According to r2SCAN, substitutional Ir in diamond-cubic germanium (space group #227) (neutral, 1 unpaired electron) has a distance of the iridium atom from its nominal lattice position of 0.05 Å.
At the r2SCAN level, Ir incorporated on the Si sublattice in zincblende Ge0.5Si0.5 (ordered model, charge +1) shows a distance of the iridium atom from its nominal lattice position of 0.00 Å.